DFT results

With transition-state theory on optB88-vdW//r2SCAN+rVV10, we obtain for the reaction MoCl5 → MoCl4* + Cl* at a full inhibitor layer of ethanethiol (bound by EtSH + OH* → C2H5S* + H2O; 4.5 per nm²) on amorphous Al₂O₃ with 7.2 OH/nm² (1.11 nm² cell, gas at 10 Pa) (remark: not checked against measurements; from a constrained structure, not a true saddle; one patch of a glass that a learned potential made; the slab has a lower form; with estimated vibrations) a log10 of the rate constant of the reaction from the adsorbed state in s⁻¹ (400 °C) of -3.8.
Calculations on the reaction HfCpCl3 → C5H4Cl3Hf* + H* (by C-H scission; HfCpCl3 = trichloro(cyclopentadienyl)hafnium) at a full inhibitor layer of (dimethylamino)trimethylsilane (bound by SiMe3(NMe2) → SiC5H14N* + ½ H2; 1.9 per nm²) on Ru(0001) (clean surface) (1.57 nm² cell, gas at 10 Pa) with transition-state theory on rev-vdW-DF2//r2SCAN+rVV10 (remark: not checked against measurements; from a constrained structure, not a true saddle; the inhibitors move aside, over an unknown barrier; the top may be a constrained point on the way into the layer; with estimated vibrations) yield a log10 of the rate constant of the reaction from the adsorbed state in s⁻¹ (250 °C) of 3.4.
With transition-state theory on optB88-vdW//r2SCAN+rVV10, we obtain for the reaction O-H* + Hf(MeCp)2Me(OMe) → O-Hf(MeCp)2(OMe)* + CH4 (Hf(MeCp)2Me(OMe) = methoxo(methyl)bis(methylcyclopentadienyl)hafnium) at a full inhibitor layer of bis(dimethylamino)dimethylsilane (bound by SiMe2(NMe2)2 + H* → SiC4H12N* + C2H7N; 1.7 per nm²), less one molecule per cell, on amorphous HfO₂ with 6.7 OH/nm² (1.19 nm² cell, gas at 10 Pa) (remark: not checked against measurements; a spectator ligand has slipped on or left its metal; one patch of a glass that a learned potential made; with estimated vibrations) a log10 of the rate constant of the reaction from the adsorbed state in s⁻¹ (250 °C) of -5.8.
Calculations on the reaction N-H* + MoCp2H2 → N-MoH(C5H5)2* + H2 (MoCp2H2 = bis(cyclopentadienyl)dihydridomolybdenum) at a full inhibitor layer of acetylacetone (enol) (bound by Hacac + NH2* → C5H7O2* + NH3; 3.4 per nm²) on a-Si₃N₄ slab terminated by NH₂ (4.3 nm⁻²) and NH (4.3 nm⁻²) (1.16 nm² cell, gas at 10 Pa) with transition-state theory on optB88-vdW//r2SCAN+rVV10 (remark: not checked against measurements; from a constrained structure, not a true saddle; its edge-sharing tetrahedra may be unusually reactive; its electronic state is in doubt; one patch of a glass that a learned potential made; the slab has a lower form; with estimated vibrations) yield a log10 of the rate constant of the reaction from the adsorbed state in s⁻¹ (250 °C) of -49.9.
With transition-state theory on rev-vdW-DF2//r2SCAN+rVV10, we obtain for the reaction Hf(MeCp)2Me(OMe) → Hf(MeCp)2(OMe)* + Me* (Hf(MeCp)2Me(OMe) = methoxo(methyl)bis(methylcyclopentadienyl)hafnium) at a full inhibitor layer of pyridine (bound by pyridine → C5H4N* + ½ H2; 4.7 per nm²) on W(110) (clean surface) (1.48 nm² cell, gas at 10 Pa) (remark: not checked against measurements; from a constrained structure, not a true saddle; with estimated vibrations) a log10 of the rate constant of the reaction from the adsorbed state in s⁻¹ (250 °C) of -34.8.
With transition-state theory on ωB97M-V//r2SCAN+rVV10, we obtain for the reaction Ru(tmm)(CO)2* + H2 → RuH(CO)2(tmm·H)* (and then RuC6H8O2 leaves to the gas) on AlN(0001), with NH2 on three in four of the top Al atoms and NH3 on the rest, carrying the product of Ru(tmm)(CO)3 → Ru(tmm)(CO)2* + CO (1.00 nm² cell, gas at 10 Pa) (remark: not checked against measurements; the polar slab has an unscreened field; the precursor's own reaction is doubtful; the saddle may be that of another motion) a log10 of the rate constant of the reaction from the adsorbed state in s⁻¹ (250 °C) of 2.9.
With transition-state theory on HSE06-D3(BJ)//r2SCAN+rVV10, we obtain for the reaction MoOF4 → MoOF3* + F* at a full inhibitor layer of (dimethylamino)trimethylsilane (bound by SiMe3(NMe2) + H* → SiC3H9* + C2H7N; 2.8 per nm²), less one molecule per cell, on amorphous SiO₂ with 4.1 OH/nm² (1.45 nm² cell, gas at 10 Pa) (remark: not checked against measurements; an unconfirmed saddle; one patch of a glass that a learned potential made; the slab has a lower form; with estimated vibrations) a log10 of the rate constant of the reaction from the adsorbed state in s⁻¹ (400 °C) of 5.4.
Calculations on the reaction Ru(chd)(CO)3 → C9H7O3Ru* + H* (by C-H scission; Ru(chd)(CO)3 = tricarbonyl(1,3-cyclohexadiene)ruthenium) on Cu2O(100) with 5.6 bridging OH per nm² (a model of copper's native oxide) (1.43 nm² cell, gas at 10 Pa) with transition-state theory on HSE06-D3(BJ)//r2SCAN+rVV10 (remark: r2SCAN+rVV10 missed its lab check on sticking probabilities; a lower path may exist; with estimated vibrations) yield a log10 of the rate constant of the reaction from the adsorbed state in s⁻¹ (250 °C) of -8.2.